DFT results

compound, case, theory, remark, result
low-density a-InGaZnO₄ (ρ = 4.75 g/cm³), "O atom (bonded to 2 In and 2 Zn; 3.85 Å from the defect) at interstitial H (charge +1; as a hydroxyl; nearest metals Ga at 2.4 Å, In at 2.7 Å, Ga at 3.3 Å, Zn at 3.5 Å and Ga at 3.7 Å)", r2SCAN meta-GGA, such values missed their lab check; a learned potential made the glass, ¹⁷O C_Q -3.66 MHz; EFG asymmetry parameter η 0.44
pristine Mo(110), "reaction [C6H5N]H* + Hf(NMe2)4 → [C6H5N]Hf(NMe2)3* + HNMe2 (Hf(NMe2)4 = tetrakis(dimethylamido)hafnium) at a full inhibitor layer of aniline (bound by aniline → C6H6N* + ½ H2; 2.6 per nm²), A = 1.54 nm², P = 10 Pa", transition-state theory on rev-vdW-DF2//r2SCAN+rVV10, not checked against measurements; with estimated vibrations, "log10 of the net rate per site in s⁻¹ at 150 °C, for this reaction in the absence of competing ones -14.4; log10 of the net rate per site in s⁻¹ at 250 °C, for this reaction in the absence of competing ones -12.8; log10 of the net rate per site in s⁻¹ at 350 °C, for this reaction in the absence of competing ones -11.7"
amorphous HfO₂ with 6.7 OH groups/nm², "O atom (bonded to C, and to 2 Hf of the surface) of intact adsorbed acetone, areal coverage of 0.84 per square nanometer", HSE06 ΔSCF on r2SCAN+rVV10 geometries, "its lab check passed, but had no case like this; one small patch, and a learned potential made the glass; a bond of the surface opens", O 1s XPS binding energy referred to the vacuum level of the surface before adsorption and calibrated to a single measured peak 535.80 eV; XPS chemical shift of O 1s from the substrate component 1.45 eV
Pd_5 on single-layer WSe₂, unreacted with the surface, GGA-PBEsol, the same calculation in r2SCAN+rVV10 missed its lab check, energy of the heaped or upright form less the flat-lying form -0.07 eV